Relaxed structures from a DFT study of a recoiling As atom in InGaAs2; CuAu-ordered zinc blende structure, bonded to 2 Ga and 2 In, 144-atom cell at 0 K, 2° from pointing at a bonded neighbour, on a line that passes 0.1 Å from the In atom 2.6 Å ahead

They can include metastable forms, forms that only their symmetry keeps from distorting, and reference structures, such as a clean host or a free molecule. Many lattices were held, and may come from another functional. Learned potentials proposed many of the starting structures, and made any amorphous part.

A supercell after a recoil (72 As, 36 Ga and 36 In atoms), relaxed in r2SCAN:
144
Lattice="12.4592 0 11.8422 0 12.4592 11.8422 -12.4592 0 11.8422" pbc="T T T"
In 0.007 4.058 5.862
As -0.043 6.153 7.446
As -4.164 2.016 7.495
As 0 2 7.474
As 4.157 2.027 7.488
Ga -2.08 2 8.832
Ga 2.066 1.993 8.832
Ga 6.249 1.998 8.831
Ga -2.101 6.148 8.841
Ga -6.213 1.9 8.924
Ga 1.95 6.098 8.877
As -6.26 4.056 10.206
As -2.1 4.081 10.2
As 2.067 4.052 10.229
As 6.252 4.059 10.226
As -2.07 8.247 10.185
As 1.951 8.268 10.277
In -4.189 4.06 11.799
In -0.037 4.086 11.798
In 4.161 4.1 11.801
In -4.157 8.237 11.793
In -8.3 3.914 11.879
In -0.174 8.289 11.98
In 4.155 8.396 12.092
As -8.306 1.676 13.211
As -4.192 1.989 13.389
As -0.019 2.012 13.389
As 4.159 2.017 13.392
As 8.335 2.015 13.39
As 0.004 6.138 13.429
As -4.147 6.156 13.384
As 4.158 6.152 13.422
As 0.046 10.412 13.431
Ga -10.254 1.991 14.668
Ga -6.356 1.988 14.665
Ga -2.117 2.009 14.73
Ga 2.062 2.034 14.737
Ga 6.255 2.034 14.737
Ga 10.433 2.011 14.732
Ga -6.238 6.15 14.726
Ga 2.225 10.338 14.703
Ga -2.091 6.157 14.777
Ga 2.087 6.176 14.8
Ga 6.227 6.174 14.802
Ga -2.05 10.343 14.755
As -10.4 4.078 16.082
As -6.207 4.076 16.081
As -2.069 4.074 16.12
As 2.08 4.085 16.133
As 6.233 4.085 16.134
As 10.385 4.075 16.123
As -6.177 8.243 16.077
As -2.056 8.252 16.114
As 2.096 8.269 16.111
As 6.222 8.268 16.112
As -2.056 12.411 16.118
As 2.086 12.405 16.108
In 4.157 0.16 17.575
In -8.303 3.991 17.606
In -8.3 8.312 17.563
In -4.151 4.057 17.7
In 0.002 4.081 17.731
In 4.156 4.085 17.741
In 8.311 4.084 17.733
In 0.024 8.245 17.715
In 4.159 8.242 17.723
In 8.296 8.245 17.712
In -4.129 8.25 17.709
In -4.119 12.437 17.715
In 0.03 12.386 17.707
In 4.157 12.404 17.697
As -8.299 10.462 19.239
As -4.144 2.001 19.314
As 0.02 2.015 19.337
As -8.301 6.149 19.309
As -4.1 6.155 19.283
As 0.021 6.168 19.317
As 4.156 6.169 19.324
As 8.292 6.171 19.317
As -4.097 10.337 19.284
As 0.017 10.318 19.319
As 4.158 10.332 19.314
As 8.295 10.319 19.316
As 4.158 2.03 19.365
Ga -2.065 2.001 20.672
Ga -6.094 6.104 20.712
Ga 2.091 6.125 20.701
Ga 6.222 6.129 20.701
Ga -2.045 6.151 20.682
Ga 2.09 10.309 20.679
Ga 6.224 10.314 20.68
Ga -2.049 10.352 20.684
Ga 10.358 10.353 20.684
Ga -10.533 10.588 20.732
Ga -6.069 10.586 20.734
Ga 2.069 1.899 20.764
In -8.307 8.369 20.767
As -2.044 4.082 22.04
As 2.119 4.053 22.047
As -2.079 8.248 22.029
As 2.082 8.228 22.038
As 6.23 8.232 22.037
As 2.072 12.386 22.046
As 6.246 12.391 22.048
As -6.1 8.271 22.114
As -2.12 12.404 22.06
As 10.436 12.405 22.059
As -10.028 12.418 22.247
As -6.575 12.416 22.247
In -12.295 12.421 23.547
In -4.307 12.417 23.548
In -4.105 4.087 23.64
In 0.047 4.06 23.636
In 0.01 8.234 23.637
In 4.156 8.205 23.637
In -0.025 12.399 23.627
In 4.159 12.398 23.633
In 8.344 12.403 23.629
In -3.981 8.286 23.82
As -8.301 10.724 25.051
As 0.046 1.992 25.231
As 4.156 6.112 25.208
As 0.002 6.153 25.226
As -0.017 10.322 25.224
As 4.157 10.307 25.218
As 8.332 10.324 25.223
As -4.149 6.137 25.273
As -4.192 10.409 25.274
Ga -6.368 10.336 26.547
Ga -2.053 6.155 26.619
Ga 2.091 6.152 26.569
Ga -2.095 10.341 26.598
Ga 2.07 10.327 26.562
Ga 6.244 10.327 26.561
As 2.034 8.244 27.922
As -6.234 12.404 27.949
As 2.037 12.403 27.929
As 6.276 12.402 27.929
As -2.084 8.249 27.956
As -2.091 12.41 27.96
In -4.179 12.388 29.547
In -0.014 8.248 29.558
In -0.029 12.435 29.556
As -0.051 10.338 31.128
